Computed values

Formula, Symmetry, Functional, Result
AgNpTiO6, P-31c, HSE06, calculated electronic band gap 1.88 eV
tetragonal ThZn3Ga intermetallic, #107, r2SCAN, real part ε1 of the complex permittivity for 633 nm light -0.80; imaginary part of the dielectric function at 633 nm 27
orthorhombic Sc7Au2S2 (scandium gold sulfide), #44, r2SCAN, mean net atomic charge of Sc from Bader analysis 1.36 e; mean net atomic charge of Au from Bader analysis -2.93 e; mean net atomic charge of S from Bader analysis -1.76 e
tetragonal Cs2AgMg2F7 (cesium silver magnesium fluoride), #139, r2SCAN, valence-band hole effective mass within the ab plane 7.4 m0
orthorhombic Mn2SiSe4, #62, r²SCAN shifted to the HSE06 gap, calculated absorption onset relative to the band gap 0.64 eV; threshold energy for direct absorption of 10 per micrometer 3.09 eV; absorption coefficient at 589 nm from direct transitions 0.0051 per μm; η_max of an ideal 0.5 μm thick solar cell (direct transitions only) 8.9 %
orthorhombic Co6Ni5Rh intermetallic, #65, r2SCAN, modulus of rigidity 73.0 GPa; Young's modulus (Y) 197 GPa; Poisson's ratio ν 0.35; density ρ 9.44 g/cm³; bulk modulus −V(∂P/∂V) 210 GPa; elastic anisotropy index Aᵁ 11
Ba3Pt3Ga, C2/m, r2SCAN, ⟨V_Bader⟩(Ba) 28.1 Å^3; ⟨V_Bader⟩(Pt) 32.5 Å^3; ⟨V_Bader⟩(Ga) 17.1 Å^3
monoclinic C2H3CuN4S, #14, r²SCAN+rVV10 shifted to the HSE06 gap, n(589 nm) at 15° from the a axis 1.83; n(589 nm) at 13° from c 2.10; RI at 589 nm (along b) 2.11